YRuIrGa2 [I-4m2, no. 119]
functional: PET-OMat-S (machine-learned potential)
elastic stiffness c44: 24.81 GPa
ν_VRH: 0.361
polycrystalline longitudinal elastic wave velocity vl: 4.340 km/s
polycrystalline transverse sound velocity: 2.026 km/s
Debye temperature (elastic): 258.1 K

Zr2Cd3 [P4/nmm]
functional: MACE-MPA-0 (machine-learned potential)
elastic stiffness c44: 43.56 GPa
ν_VRH: 0.311
polycrystalline longitudinal elastic wave velocity vl: 3.630 km/s
polycrystalline transverse sound velocity: 1.901 km/s
Debye temperature (elastic): 226.5 K

KSr2Ca3 [P4/mmm, no. 123]
functional: PET-MAD-S 1.6 (machine-learned potential)
elastic stiffness c44: 9.55 GPa
ν_VRH: 0.232
polycrystalline longitudinal elastic wave velocity vl: 3.321 km/s
polycrystalline transverse sound velocity: 1.962 km/s
Debye temperature (elastic): 174.5 K

MgAg2SiS4 [I-42m, no. 121]
functional: PET-OMAD-S (machine-learned potential)
elastic stiffness c44: 23.93 GPa
ν_VRH: 0.372
polycrystalline longitudinal elastic wave velocity vl: 4.759 km/s
polycrystalline transverse sound velocity: 2.148 km/s
Debye temperature (elastic): 261.0 K

HfSn2S3Se3 [R3, no. 146]
functional: MACE-MPA-0+D3(BJ) (machine-learned potential)
elastic stiffness c44: 9.26 GPa
ν_VRH: 0.258

TiTaCu2 [Fm-3m, no. 225]
functional: DFT (PBEsol)
elastic stiffness c44: 60.59 GPa
ν_VRH: 0.424

ordered Mg0.5Hg0.5SiP2 [I-4, no. 82]
functional: PET-MAD-S 1.6+D3(BJ) (machine-learned potential)
elastic stiffness c44: 52.95 GPa
ν_VRH: 0.287
polycrystalline longitudinal elastic wave velocity vl: 5.709 km/s
polycrystalline transverse sound velocity: 3.118 km/s
Debye temperature (elastic): 377.0 K

Ga2Al2P3Sb [P3m1]
functional: PET-OMAD-S (machine-learned potential)
elastic stiffness c44: 34.32 GPa
ν_VRH: 0.280
HV (empirical estimate): 5.438 GPa
polycrystalline longitudinal elastic wave velocity vl: 5.552 km/s
polycrystalline transverse sound velocity: 3.067 km/s
Debye temperature (elastic): 362.4 K

ScCu2Ga [P4/mmm, no. 123]
functional: PET-OMAD-S (machine-learned potential)
elastic stiffness c44: 33.46 GPa
ν_VRH: 0.376
polycrystalline longitudinal elastic wave velocity vl: 4.389 km/s
polycrystalline transverse sound velocity: 1.955 km/s
Debye temperature (elastic): 266.8 K

Ti3N [R-3c, no. 167]
functional: GFN1-xTB (tight binding)
elastic stiffness c44: 68.73 GPa
ν_VRH: 0.339
polycrystalline longitudinal elastic wave velocity vl: 7.564 km/s
polycrystalline transverse sound velocity: 3.737 km/s
Debye temperature (elastic): 522.0 K

LiZnPtSn [F-43m, no. 216]
functional: DFT-LDA
elastic stiffness c44: 61.36 GPa
ν_VRH: 0.386

Ag2ZnZrTe4 [I-4]
functional: SevenNet-l3i5 (machine-learned potential)
elastic stiffness c44: 11.90 GPa
ν_VRH: 0.400
polycrystalline longitudinal elastic wave velocity vl: 2.961 km/s
polycrystalline transverse sound velocity: 1.212 km/s
Debye temperature (elastic): 126.5 K